First-principles data

According to r2SCAN shifted to the HSE06 gap, cubic BaLaMgSbO6 (F-43m) has a refractive index at long wavelengths of 1.96, an electronic permittivity of 3.85, a refractive index at 589 nm of 2.00, a Abbe number of 42, an onset of direct absorption at 1 per μm of 5.26 eV and a calculated onset above band gap of 0.02 eV.